Calculated properties

compound & space group & case & method & average nearest-neighbor outward relaxation at the defect site [Å] & maximum host-atom displacement [Å] \\
\hline
Ga$_{2}$In$_{2}$Se$_{3}$Te & P3m1, No. 156 & neutral In antisite on the Ga site (next to 1 In and 3 Se), 32-atom simulation cell & PBE+D3(BJ) & 0.125 & 0.161 \\
yttrium scandium nitride (Y$_{2}$Sc$_{3}$N$_{5}$) & C2/m, No. 12 & neutral N antisite on the Sc site (site 2 of 2), 30-atom simulation cell & r2SCAN meta-GGA & 0.153 & 0.228 \\
Co4NiSi10 & P-1 & neutral Si vacancy (site 5 of 5), 30-atom cell & DFT (PBE) & -0.110 & 0.166 \\
AgAl$_{3}$ intermetallic & C2/m, No. 12 & neutral Al vacancy (next to 3 Ag and 9 Al), 36-atom simulation cell & DFT (PBE) & -0.047 & 0.115 \\
Zn$_{5}$S$_{3}$Te$_{2}$ & C2, No. 5 & neutral Te vacancy, 40-atom simulation cell & DFT (PBEsol) & -0.170 & 0.901 \\
InGaAs2 & P3m1 & neutral Ga-on-In antisite, 36-atom cell & r2SCAN meta-GGA & -0.135 & 0.143 \\
silica & P-1, No. 2 & neutral Si vacancy (site 1 of 2), 36-atom simulation cell & DFT (PBEsol) & -0.091 & 0.541 \\
Ge2Si & P3m1 & neutral Si vacancy (site 1 of 2), 24-atom cell & DFT (PBE) & -0.127 & 0.499 \\
2H-molybdenum diselenide & - & neutral Mo antisite on the Se site, biaxial ε$_{∥}$ = +3.6% on (0001), 24 atoms/cell & rev-vdW-DF2 & -0.077 & 0.077 \\
indium sodium oxide (InNa$_{3}$O$_{2}$) & Pmmm, No. 47 & neutral O vacancy (next to 2 In and 4 Na), 24-atom simulation cell & r2SCAN meta-GGA & 0.098 & 0.113 \\
beryllium silver gallium sulfide (BeAgGaS$_{3}$) & P-1, No. 2 & neutral Ga vacancy, 36-atom simulation cell & DFT-LDA & 0.148 & 1.012 \\
BiSb3Te6 & Cm & neutral Te vacancy (site 4 of 6), 30-atom cell & PBE+D3(BJ) & -0.207 & 0.276 \\
indium aluminum oxide (InAl$_{3}$O$_{6}$) & R3, No. 146 & neutral Al vacancy (site 1 of 3), 40-atom simulation cell & DFT (PBE) & 0.194 & 0.221 \\
Ta$_{6}$GaPb intermetallic & Pm-3, No. 200 & neutral Ga vacancy, 32-atom simulation cell & DFT (PBE) & 0.114 & 0.130 \\
In$_{4}$P$_{2}$AsSb & R3m, No. 160 & neutral Sb antisite on the As site, 32-atom simulation cell & r2SCAN meta-GGA & 0.112 & 0.131 \\
TaGe2 & P3212 & neutral Ge-on-Ta antisite, 27-atom cell & DFT (PBE) & 0.046 & 0.210 \\